Calculated properties

With AM05, we obtain for V_In^× (site 4 of 4) in In4GaAl2N7 (indium gallium aluminum nitride) [Cm] (supercell size: 28 atoms) a total magnetic moment per cell of 3 μ_B and a maximum spin magnetic moment on a single atom of 0.522 μ_B.

With r2SCAN meta-GGA, we obtain for Fe substituting for Ru in NaSr3RuO6 [R-3c] (1 in 4) (remark: not the ground state) a total magnetic moment per cell of 12 μ_B and a maximum spin magnetic moment on a single atom of 2.562 μ_B.

With r2SCAN+rVV10, we obtain for Bi substituting for Cd in CdAs2 [I4122] (1 in 8) (remark: doubtful: the moment doesn't fit the electron count, so bands are partly filled on this k-mesh) a total magnetic moment per cell of 0.645 μ_B and a maximum spin magnetic moment on a single atom of 0.179 μ_B.

With DFT (PBEsol), we obtain for Mo_Ta in B-Ta2O5 (dopant: Mo, 12.5%) a total magnetic moment per cell of 0.999 μ_B and a maximum spin magnetic moment on a single atom of 0.689 μ_B.

With DFT-LDA, we obtain for S substituting for Cl in a sheet of CaZnAsCl (1 in 8) (remark: doubtful) a total magnetic moment per cell of 0.000 μ_B and a maximum spin magnetic moment on a single atom of 0.000 μ_B.

Calculations on a neutral Sn-on-Br antisite (next to 2 Sn) in KSnBr3 [Cmcm] (30-atom cell) with Hartree-Fock yield a total magnetic moment per cell of 1 μ_B and a maximum spin magnetic moment on a single atom of 0.176 μ_B.

With SCAN+rVV10, we obtain for V_Ni^× in NiC2O4 [P21/c] (supercell size: 28 atoms) (remark: not the ground state) a total magnetic moment per cell of 4 μ_B and a maximum spin magnetic moment on a single atom of 1.463 μ_B.

With DFT (PBEsol), we obtain for N substituting for O (4-fold site) in NaUO3 [Pnma] (1 in 24) a total magnetic moment per cell of 7 μ_B and a maximum spin magnetic moment on a single atom of 0.807 μ_B.

With BEEF-vdW, we obtain for Sc_Ta in γ-Ta2Ba4O9 [P63/m] (1/4 substitution) a total magnetic moment per cell of 2 μ_B and a maximum spin magnetic moment on a single atom of 0.316 μ_B.

Calculations on N_H in CeIrAlH2 (cerium iridium aluminum hydride) [P63/mmc] (1/12 substitution) with r2SCAN meta-GGA (remark: doubtful) yield a total magnetic moment per cell of 6.014 μ_B.

With LDA+U, we obtain for Zn_Ta in ferroelectric TaLiO3 (1/8 substitution) a total magnetic moment per cell of 3 μ_B and a maximum spin magnetic moment on a single atom of 0.725 μ_B.

With DFT (PBEsol), we obtain for Ti substituting for V in CaVO2 [C2/m] (1 in 8) (remark: doubtful: the moment doesn't fit the electron count, so bands are partly filled on this k-mesh) a total magnetic moment per cell of 1.15 μ_B and a maximum spin magnetic moment on a single atom of 2.011 μ_B.

With vdW-DF-cx, we obtain for Cl_O in rhombohedral FeBiO3 (1/18 substitution) (remark: doubtful) a total magnetic moment per cell of 0.333 μ_B and a maximum spin magnetic moment on a single atom of 3.594 μ_B.

Calculations on V_Sc^× (site 1 of 2) in YSc2In3N6 (yttrium scandium indium nitride) [P4mm] (supercell size: 48 atoms) with r2SCAN0 yield a total magnetic moment per cell of 3 μ_B and a maximum spin magnetic moment on a single atom of 0.746 μ_B.

Calculations on Na_Ta in M'-type TaYO4 (dopant: Na, 12.5%) with HLE16 yield a total magnetic moment per cell of 4 μ_B and a maximum spin magnetic moment on a single atom of 0.816 μ_B.

Calculations on Cl_O (site 1 of 2) in AcCd2BiO6 (actinium cadmium bismuth oxide) [R3] (1/18 substitution) with MS0 (remark: doubtful: the moment doesn't fit the electron count, so bands are partly filled on this k-mesh) yield a total magnetic moment per cell of 0.877 μ_B and a maximum spin magnetic moment on a single atom of 0.181 μ_B.